## UPd2Ge2 in I4/mmm, (101) surface, ending in U over Pd and, on the other side, ending in Pd over Ge
r2SCAN results
average surface energy of the two slab faces: 1.36 J/m²
isotropic part of the mean tensile surface stress: 0.8 N/m

## Ti7SiN8(111) slab in #225, top layer 2 N (out of 3 N), then Ti3Si and, on the other side, top layer N (out of 3 N), then N
r2SCAN results
average surface energy of the two slab faces: 2.56 J/m²
isotropic part of the mean tensile surface stress: 0.8 N/m

## La2CuAl7(001) slab in #99, top layer a half-occupied layer of La, then Al, 2 Al and Cu and, on the other side, top layer a half-occupied layer of La, then Al, 2 Al and Al
r2SCAN results
average surface energy of the two slab faces: 1.24 J/m²
isotropic part of the mean tensile surface stress: 0.9 N/m

## MgCu4In in F-43m, (100) surface, ending in Mg over 2 Cu and, on the other side, ending in 2 Cu over In
r2SCAN results
average surface energy of the two slab faces: 1.39 J/m²
isotropic part of the mean tensile surface stress: 0.8 N/m

## Sm2Co5Ga2(10-11) slab in #166, top layer Sm, then Co and, on the other side, top layer Co, then Sm
r2SCAN results
average surface energy of the two slab faces: 1.54 J/m²
isotropic part of the mean tensile surface stress: 1.2 N/m

## MnSnSb2O8(001) slab in #65, top layer a half-occupied layer of SbO2, then SnO2 and, on the other side, top layer a half-occupied layer of SbO2, then MnO2
r2SCAN results
average surface energy of the two slab faces: 1.23 J/m²
isotropic part of the mean tensile surface stress: 2.1 N/m

## WFe4Pt in F-43m, (100) surface, ending in 2 Fe over W and, on the other side, ending in Pt over 2 Fe
r2SCAN results
average surface energy of the two slab faces: 2.66 J/m²
isotropic part of the mean tensile surface stress: 2.3 N/m

## BeS(11-23) slab in #186, top layer BeS, then BeS
r2SCAN results
average surface energy of the two slab faces: 1.03 J/m²
isotropic part of the mean tensile surface stress: 0.2 N/m

## Ca4Rh3H12 in Im-3m, (211) surface, ending in H over H (out of 4 H) and Ca2RhH2 and, on the other side, ending in 3 H (out of 4 H) over Ca2Rh2
r2SCAN results
average surface energy of the two slab faces: 1.01 J/m²
isotropic part of the mean tensile surface stress: 0.9 N/m

## V3Cr3Ga2(01-12) slab in #155, top layer VCr, then 2 Ga and, on the other side, top layer VCr, then VCr and 2 Ga
r2SCAN results
average surface energy of the two slab faces: 2.23 J/m²
isotropic part of the mean tensile surface stress: 0.4 N/m

## MgCd2O3(110) slab in #36, top layer MgCdO, then O and, on the other side, top layer O, then Cd
r2SCAN results
average surface energy of the two slab faces: 1.12 J/m²
occupied surface-state energy referenced to the valence band top: 0.12 eV
isotropic part of the mean tensile surface stress: -0.3 N/m

## SrSbAs(001) slab in #11, top layer Sb, then Sb and, on the other side, top layer Sr, then As
r2SCAN+rVV10 results
average surface energy of the two slab faces: 0.91 J/m²
isotropic part of the mean tensile surface stress: -0.5 N/m

## beta-Ga2Se3(110) slab, top layer Se, then Ga and, on the other side, top layer Se, then Se and Ga
r2SCAN results
average surface energy of the two slab faces: 0.65 J/m²
isotropic part of the mean tensile surface stress: -0.1 N/m

## Hf2RhAl3 in R-3m, (10-11) surface, ending in Hf over Al and, on the other side, ending in RhAl2 over Hf
r2SCAN results
average surface energy of the two slab faces: 1.94 J/m²
isotropic part of the mean tensile surface stress: 1.8 N/m

## DyAl3Cl12 in P3112, (10-10) surface, ending in 2 Cl over 2 Al, 4 Cl, 2 Cl, Dy (out of DyCl2) and 4 Cl and, on the other side, ending in 2 Cl over 2 Cl (out of DyCl2), 2 Al, 2 Cl, 2 Cl, 2 Cl and Dy2Cl6
r2SCAN+rVV10 results
average surface energy of the two slab faces: 0.11 J/m²
occupied surface-state energy referenced to the valence band top: 0.57 eV
isotropic part of the mean tensile surface stress: 0.0 N/m

## Ti3TaC4(100) slab in #221, top layer TiTaC2, then Ti2C2 and, on the other side, top layer Ti2C2, then TiTaC2
r2SCAN results
average surface energy of the two slab faces: 1.75 J/m²
isotropic part of the mean tensile surface stress: 3.6 N/m

## ScZr2Ni4Si4(001) slab in #71, top layer ScSi2, then Zr and, on the other side, top layer Zr, then 2 Ni
r2SCAN results
average surface energy of the two slab faces: 1.99 J/m²
isotropic part of the mean tensile surface stress: 2.2 N/m

## Ce2CrN3 in Immm, (011) surface, ending in half a plane of N over Cr and, on the other side, ending in half a plane of N over Ce
r2SCAN results
average surface energy of the two slab faces: 1.86 J/m²
isotropic part of the mean tensile surface stress: -0.8 N/m

## Cu2SnSeS2(001) slab in #36, top layer 2 S, then Se and, on the other side, top layer 2 Cu, then Sn
r2SCAN results
average surface energy of the two slab faces: 0.32 J/m²
isotropic part of the mean tensile surface stress: 0.5 N/m

## Ho3Mn3Ga2Si(11-20) slab in #189, top layer 2 Mn, then Ga2Si and, on the other side, top layer Mn, then 2 Ho
r2SCAN results
average surface energy of the two slab faces: 1.47 J/m²
isotropic part of the mean tensile surface stress: 0.8 N/m

## FeSnF4 in P-1, (100) surface, ending in F over Fe and, on the other side, ending in SnF over F
r2SCAN+U results
average surface energy of the two slab faces: 0.35 J/m²
isotropic part of the mean tensile surface stress: -0.4 N/m

## LaAsS3(101) slab in #33, top layer a half-occupied layer of As, then As and S and, on the other side, top layer a half-occupied layer of As, then LaS
r2SCAN results
average surface energy of the two slab faces: 0.52 J/m²
isotropic part of the mean tensile surface stress: 0.5 N/m

## BaTi2As2O in P4/mmm, (100) surface, ending in BaTiO over TiAs2 and, on the other side, ending in TiAs2 over BaTiO
r2SCAN results
average surface energy of the two slab faces: 1.26 J/m²
isotropic part of the mean tensile surface stress: 0.7 N/m

## Rb3H6TeO6Cl3 in R-3c, (02-21) surface, ending in Rb (out of RbHO2) over H, O, HCl, RbCl, Cl (out of HCl) and RbHO2 and, on the other side, ending in H over O, H (out of HCl), HO2 (out of RbHO2) and Te
r2SCAN results
average surface energy of the two slab faces: 0.20 J/m²
occupied surface-state energy referenced to the valence band top: 0.73 eV
isotropic part of the mean tensile surface stress: 0.2 N/m